{"formula": "Si₂H₆ on clean β-Ga₂O₃(010)", "case": "0.73 intact molecules per nm²", "xc": "ωB97M-V//r2SCAN+rVV10", "remark": "not checked against measurements; the surface is metastable, as it has a lower form; at best metastable, as a reacted form is lower in r2SCAN+rVV10", "adsorption energy E_ads (negative = exothermic) [eV]": -1.05}
{"formula": "HI adsorbed on the clean Si-Co-Si-terminated CoSi₂(111) surface", "case": "0.91 intact molecules per nm²", "xc": "rev-vdW-DF2", "remark": "not checked against measurements; at best metastable, as a reacted form is lower in r2SCAN+rVV10", "adsorption energy E_ads (negative = exothermic) [eV]": -0.32}
{"formula": "Ir(acac)(CO)2 adsorbed on Ir(211)", "case": "acac: acetylacetonate", "xc": "RPBE//rev-vdW-DF2", "remark": "the same calculation in rev-vdW-DF2 missed its lab check", "E_ads (negative if bound) [eV]": -1.97, "formation energy taking Ir(s), CH₄(g), H₂O(g) and H₂(g) as the reference states [eV]": 8.40}
{"formula": "WOF₄ on hydroxylated α-cristobalite SiO₂(101) with 4.9 Q3 silanols per nm²", "case": "0.61 intact molecules per nm²", "xc": "rev-vdW-DF2//r2SCAN+rVV10", "remark": "the same calculation in r2SCAN+rVV10 missed its lab check", "adsorption energy E_ads (negative = exothermic) [eV]": -0.90}